Calculated properties

LAK on r2SCAN geometries gives an O atom (bonded to 2 Ga and 1 Zn; to 2 Ga and 2 Zn without the defect; 3.37 Å from the defect) at an O vacancy (charge +2; the missing O was bonded to 1 In, 1 Ga and 1 Zn; nearest metals Ga at 1.7 Å, Zn at 2.4 Å, In at 2.9 Å, Zn at 3.1 Å and In at 3.6 Å) in amorphous phase of InGaZnO4 (270 K/ps quench) (remark: such values missed their lab check; a learned potential made the glass; the structure isn't a minimum in HSE06) a C_Q (e²qQ/h) of ¹⁷O of 5.65 MHz.